First-principles data

| compound | functional | remark | hop frequency per pathway on the terrace at 25 °C [s⁻¹] | hop frequency per pathway on the terrace at 100 °C [s⁻¹] | hop frequency per pathway on the terrace at 250 °C [s⁻¹] | hop frequency per pathway on the terrace at 400 °C [s⁻¹] |
|---|---|---|---|---|---|---|
| a single Al adatom at an A step (with a square microfacet) of Cu(111) | transition-state theory on RPBE with r2SCAN+rVV10's prefactor | the same calculation in r2SCAN+rVV10 missed its lab check on barriers; only a scale, as the barrier is under 3 kT | 6.5e+11 | 8.7e+11 | 1.2e+12 | 1.4e+12 |
| Ru adatom on Ru(0001) at a B step with a triangular microfacet and Zn at every third edge site | transition-state theory on r2SCAN+rVV10 with PBEsol's prefactor | this method missed its lab check on barriers; the program warned about an electronic state; functionals disagree on its spin; the slab's magnetism may be an artefact; the added element's arrangement is assumed | 96 | 13000 | 3.3e+06 | 7.2e+07 |
| lone iridium adatom at a B step on Ir(111) whose edge has nickel in every second site | transition-state theory on r2SCAN+rVV10 with PBEsol's prefactor | this method missed its lab check on barriers; the adatom is metastable, as it's lower once it enters or rearranges the surface; the slab's magnetism may be an artefact; the added element's arrangement is assumed | 3.4e+06 | 5.1e+07 | 1.2e+09 | 6.5e+09 |